First-principles data

r²SCAN+rVV10+SOC run on Pt7Cu [No. 225], magnesium replacing copper, 1 in 4 finished: density of states N(E) averaged over approximately EF ± 0.4 eV = 1.021 states/eV per atom
PBEsol run on Hf2Ta2WC5 [No. 166], chromium replacing tungsten, 1 in 4 finished: density of states N(E) averaged over approximately EF ± 0.4 eV = 0.310 states/eV per atom, degree of spin polarisation around EF = 11.90 %, net magnetic moment of the simulation cell (spin only) = 1.868 μB, largest on-site spin moment = 1.832 μB
r2SCAN run on Sn5Si2Ge7 [No. 160] finished: density of states N(E) averaged over approximately EF ± 0.4 eV = 0.070 states/eV per atom
r2SCAN run on MoPt6Pd [No. 123], gallium replacing platinum (next to 4 Pd and 8 Pt), 1 in 24 finished: density of states N(E) averaged over approximately EF ± 0.4 eV = 0.861 states/eV per atom
PBEsol run on YNiB4 [No. 139] finished: density of states N(E) averaged over approximately EF ± 0.4 eV = 0.257 states/eV per atom
rMS-RPBEl run on Ca2PdAu3In2 [No. 156] finished: density of states N(E) averaged over approximately EF ± 0.4 eV = 0.424 states/eV per atom
HISS run on Ni2In3 [No. 164], copper replacing indium (11-fold site), 1 in 18 (remark: doubtful: the average over energy may be far from the value at the Fermi level itself, and can even change the other way) finished: density of states N(E) averaged over approximately EF ± 0.4 eV = 0.257 states/eV per atom
LDA run on SrSi6 [No. 63] finished: density of states N(E) averaged over approximately EF ± 0.4 eV = 0.308 states/eV per atom
HISS run on TaW3S5Se3 [P1], neutral S vacancy (site 2 of 5), 24-atom cell (remark: doubtful: the average over energy may be far from the value at the Fermi level itself, and can even change the other way) finished: density of states N(E) averaged over approximately EF ± 0.4 eV = 0.067 states/eV per atom
SG4 run on MgPt6Pd [Fm-3m], neutral Pt vacancy, 32-atom cell finished: density of states N(E) averaged over approximately EF ± 0.4 eV = 1.038 states/eV per atom
PBEsol run on V3Cu [No. 223], neutral copper-site vacancy, 32-atom cell finished: density of states N(E) averaged over approximately EF ± 0.4 eV = 1.413 states/eV per atom, net magnetic moment of the simulation cell (spin only) = 0.003 μB, largest on-site spin moment = 0.000 μB, degree of spin polarisation around EF = 0.09 %
PBEsol run on V3Pd4 [No. 191], neutral vanadium-site vacancy, 28-atom cell finished: density of states N(E) averaged over approximately EF ± 0.4 eV = 0.939 states/eV per atom